{"formula": "trigonal Pt2Al3", "sg": "P-3m1, no. 164", "case": "suspended 0.76 nm diameter [2-1-10]-oriented nanowire, 12 atoms per repeat, as Al7Pt5", "xc": "PBEsol on rescaled r2SCAN geometries", "remark": "not checked against measurements", "energy per atom relative to the bulk crystal at 0 K (excess atoms referenced to Pt metal) [eV/atom]": 1.058, "surface energy per nominal area at 0 K (excess atoms referenced to Pt metal) [J m-2]": 2.03}
{"formula": "cubic purple gold (AuAl2)", "sg": "Fm-3m, no. 225", "case": "freestanding (111) thin film (t = 1.73 nm), 15 atomic layers, both faces Al-terminated and cut 0.87 Å above the next Au layer", "xc": "PBEsol on rescaled r2SCAN geometries", "remark": "not checked against measurements", "energy ΔE above the bulk crystalline phase (T = 0 K) [eV/atom]": 0.157, "surface excess energy based on nominal area at 0 K [J m-2]": 1.21}
{"formula": "tetragonal Ru2Al3", "sg": "I4/mmm, no. 139", "case": "suspended 0.63 nm diameter [110]-oriented nanowire, 10 atoms per repeat, as Al6Ru4", "xc": "PBEsol on rescaled r2SCAN geometries", "remark": "not checked against measurements", "energy ΔE above the bulk crystalline phase (T = 0 K) [eV/atom]": 1.398, "surface excess energy based on nominal area at 0 K [J m-2]": 2.61}
{"formula": "tetragonal diplatinum silicide (Pt2Si)", "sg": "I4/mmm, no. 139", "case": "freestanding (112) thin film (t = 0.61 nm), 3 atomic layers", "xc": "RPBE on rescaled r2SCAN geometries", "remark": "not checked against measurements", "energy ΔE above the bulk crystalline phase (T = 0 K) [eV/atom]": 0.369, "surface excess energy based on nominal area at 0 K [J m-2]": 1.14}
{"formula": "cubic ScAl", "sg": "Pm-3m, no. 221", "case": "suspended 0.77 nm diameter [111]-oriented nanowire, 14 atoms per repeat, as Al7Sc7", "xc": "RPBE on rescaled r2SCAN geometries", "remark": "not checked against measurements; partly reconstructed from the ideal cut", "energy ΔE above the bulk crystalline phase (T = 0 K) [eV/atom]": 0.830, "surface excess energy based on nominal area at 0 K [J m-2]": 1.30}
{"formula": "orthorhombic iridium monosilicide (IrSi)", "sg": "Pnma, no. 62", "case": "suspended 1.07 nm diameter [001]-oriented nanowire, 40 atoms per repeat, as Ir20Si20", "xc": "PBEsol on rescaled r2SCAN geometries", "remark": "not checked against measurements", "energy ΔE above the bulk crystalline phase (T = 0 K) [eV/atom]": 0.795, "surface excess energy based on nominal area at 0 K [J m-2]": 2.43}
{"formula": "hexagonal tantalum disilicide (TaSi2)", "sg": "P6222, no. 180", "case": "suspended 0.59 nm diameter [2-1-10]-oriented nanowire, 9 atoms per repeat, as Ta3Si6", "xc": "r²SCAN", "remark": "not checked against measurements; partly reconstructed from the ideal cut", "energy ΔE above the bulk crystalline phase (T = 0 K) [eV/atom]": 1.306, "surface excess energy based on nominal area at 0 K [J m-2]": 2.13}
{"formula": "cubic trimolybdenum silicide (Mo3Si)", "sg": "Pm-3n, no. 223", "case": "suspended 0.43 nm diameter [110]-oriented nanowire, 7 atoms per repeat, as Mo5Si2", "xc": "r²SCAN", "remark": "not checked against measurements; magnetic here, unlike the bulk, perhaps spuriously", "excess energy with respect to bulk at 0 K with diamond-cubic silicon as the reference for surplus atoms [eV/atom]": 2.450, "0 K surface excess energy per nominal area with a diamond-cubic silicon reservoir for off-stoichiometric atoms [J m-2]": 2.92}
{"formula": "W2N", "sg": "I41/amd", "case": "free-standing 0.48 nm diameter [110] nanowire, 9 atoms per repeat, as W6N3", "xc": "RPBE on rescaled r2SCAN geometries", "remark": "not checked against measurements; partly reconstructed from the ideal cut", "energy ΔE above the bulk crystalline phase (T = 0 K) [eV/atom]": 1.412, "surface excess energy based on nominal area at 0 K [J m-2]": 2.20}
{"formula": "Ti", "sg": "P63/mmc", "case": "free-standing 1.16 nm diameter [2-1-10] nanowire, 18 atoms per repeat", "xc": "r²SCAN", "remark": "not checked against measurements; partly reconstructed from the ideal cut; magnetic here, unlike the bulk, perhaps spuriously", "energy ΔE above the bulk crystalline phase (T = 0 K) [eV/atom]": 0.762, "surface excess energy based on nominal area at 0 K [J m-2]": 2.05}
{"formula": "hexagonal Al3Ir", "sg": "P63/mmc, no. 194", "case": "suspended 0.95 nm diameter [2-1-10]-oriented nanowire, 20 atoms per repeat, as Al15Ir5", "xc": "r²SCAN", "remark": "not checked against measurements", "energy ΔE above the bulk crystalline phase (T = 0 K) [eV/atom]": 0.674, "surface excess energy based on nominal area at 0 K [J m-2]": 1.69}
{"formula": "orthorhombic titanium disilicide (TiSi2)", "sg": "Cmcm, no. 63", "case": "suspended 1.23 nm diameter [001]-oriented nanowire, 30 atoms per repeat, as Ti10Si20", "xc": "RPBE on rescaled r2SCAN geometries", "remark": "not checked against measurements", "energy ΔE above the bulk crystalline phase (T = 0 K) [eV/atom]": 0.477, "surface excess energy based on nominal area at 0 K [J m-2]": 1.63}
{"formula": "cubic tantalum monocarbide (TaC)", "sg": "Fm-3m, no. 225", "case": "freestanding (100) thin film (t = 2.23 nm), 10 atomic layers", "xc": "RPBE on rescaled r2SCAN geometries", "remark": "not checked against measurements", "energy ΔE above the bulk crystalline phase (T = 0 K) [eV/atom]": 0.084, "surface excess energy based on nominal area at 0 K [J m-2]": 1.33}
{"formula": "cubic hafnium mononitride (HfN)", "sg": "Fm-3m, no. 225", "case": "suspended 0.62 nm diameter [100]-oriented nanowire, 12 atoms per repeat, as Hf6N6", "xc": "RPBE on rescaled r2SCAN geometries", "remark": "not checked against measurements", "energy ΔE above the bulk crystalline phase (T = 0 K) [eV/atom]": 0.800, "surface excess energy based on nominal area at 0 K [J m-2]": 1.71}
{"formula": "trigonal ditantalum nitride (Ta2N)", "sg": "P-3m1, no. 164", "case": "suspended 0.81 nm diameter [2-1-10]-oriented nanowire, 12 atoms per repeat, as Ta8N4", "xc": "PBEsol on rescaled r2SCAN geometries", "remark": "not checked against measurements", "energy ΔE above the bulk crystalline phase (T = 0 K) [eV/atom]": 1.260, "surface excess energy based on nominal area at 0 K [J m-2]": 3.10}
{"formula": "trigonal Pd2Al3", "sg": "P-3m1, no. 164", "case": "freestanding (11-20) thin film (t = 1.48 nm), 7 atomic layers", "xc": "PBEsol on rescaled r2SCAN geometries", "remark": "not checked against measurements", "energy ΔE above the bulk crystalline phase (T = 0 K) [eV/atom]": 0.207, "surface excess energy based on nominal area at 0 K [J m-2]": 1.55}
{"formula": "cubic triniobium aluminide (Nb3Al)", "sg": "Pm-3n, no. 223", "case": "freestanding (100) thin film (t = 0.2 nm), 1 atomic layer, both faces Al/Nb-terminated", "xc": "RPBE on rescaled r2SCAN geometries", "remark": "not checked against measurements", "energy per atom relative to the bulk crystal at 0 K (excess atoms referenced to Al metal) [eV/atom]": 2.349, "surface energy per nominal area at 0 K (excess atoms referenced to Al metal) [J m-2]": 2.05}